Computed values

Compound	Symmetry	Case	Theory	Result	lab value
orthorhombic MnTe2	Pnnm	-	r2SCAN+rVV10	magnetic moment 0.0 μ_B/atom	-
tetragonal In4Pt5Sc2	P4/mmm	-	r²SCAN	formation energy -0.9 eV per atom	-
triclinic V4O5H	P1	-	r2SCAN+U	ρ_calc 4.89 g/cm^3	-
monoclinic Ca2SbSeI5	C2/m	-	HSE	calculated smallest direct gap 2.28 eV	-
cubic ZnLiSb	-	-	r²SCAN	volume 20 Å³ per atom	-
LiFeF4	I41md	-	a study of an altermagnet's splitting in HSE06 (with r2SCAN's k-mesh correction)	average altermagnetic spin splitting (HSE06) 0.062 eV	-
monoclinic Fe2CuGe2N5	C2	transition: Néel	r2SCAN linear response	molecular-field Néel point from a linear-response calculation 1252 K; linear-response Curie–Weiss temperature ΘCW -1147 K; magnon band width W_mag (linear-response method) 152 meV; spin-wave velocity vsw from linear-response theory 49.7 km s⁻¹	-
LiRhF6	R-3	-	r²SCAN	ρ_calc 3.87 g/cm^3; decomposition energy ΔEd (compound minus competing phases) -27 meV/atom; E_coh per atom 3.55 eV per atom	-
orthorhombic Ni3FeTmB4	Pmn21	-	GGA-PBE	bulk elastic modulus 219 GPa	-
rhombohedral Ag4RbAs2	R-3m	-	r²SCAN	ρ_calc 6.79 g/cm^3; decomposition energy ΔEd (compound minus competing phases) 73 meV/atom; E_coh per atom 2.71 eV per atom; DOS at EF 0.26 per eV per atom	-
tetragonal K4SiSe4	P-421c	-	r²SCAN	calculated smallest direct gap 2.73 eV	-
monoclinic RuCoCl6	C2	-	r2SCAN+U	formation energy -0.8 eV per atom	-
rhombohedral BaK2Ge4	R3m	-	r²SCAN	ρ_calc 3.63 g/cm^3; decomposition energy ΔEd (compound minus competing phases) 64 meV/atom; E_coh per atom 3.12 eV per atom	-
rhombohedral Mn3AsTe2	R-3m	-	r²SCAN	volume 22 Å³ per atom	-
ilmenite NaSbO3	-	-	optB86b-vdW	ρ_calc 4.84 g/cm^3; decomposition energy ΔEd (compound minus competing phases) -85 meV/atom	density 4.8 g/cm³ (powder, commercial grade, about 95% pure)
tetragonal Co3CuS4	I-42m	double counting: fixed, kelvin: 600	PBEsol+DMFT at 600 K with a fixed double counting, paramagnetic	DMFT gap in the paramagnetic phase 0.0 eV; effective mass enhancement from dynamical mean-field theory 2.5; γ per formula unit (DMFT) 56.4 mJ/(mol K²); largest dynamically screened local magnetic moment along a single axis in the paramagnetic phase (DMFT) 1.1 Bohr magnetons; largest instantaneous local magnetic moment along one axis from DMFT 1.83 Bohr magnetons	-
LaCuOS	P4/nmm	-	r2SCANh	calculated smallest direct gap 2.72 eV; ρ_calc 6.15 g/cm^3; decomposition energy ΔEd (compound minus competing phases) -34 meV/atom	band gap 3.1 eV (ZrCuSiAs type, direct), density 6.14 g/cm³ (measured density)
rhombohedral ZrRbCsF6	R3	-	HSE	calculated VBM–CBM gap 9.1 eV	-
trigonal LaKS2	P-3m1	-	r2SCAN+rVV10	magnetic moment 0.0 μ_B/atom	-
NaScO2	P63/mmc	-	r²SCAN	G 60 GPa; Young's modulus (Y) 154 GPa	-
orthorhombic CaRbCs2Cl5	Pmc21	-	r2SCAN+rVV10	magnetic moment 0.0 μ_B/atom	-
tetragonal Ni5FeMn4	P4/m	-	r²SCAN	formation energy -0.2 eV per atom	-
orthorhombic GdNaSiS4	Pnma	-	r²SCAN	calculated smallest direct gap 2.56 eV	-
monoclinic AlLi3TeO6	C2	-	r²SCAN	ρ_calc 4.29 g/cm^3; decomposition energy ΔEd (compound minus competing phases) 9 meV/atom; E_coh per atom 4.67 eV per atom	-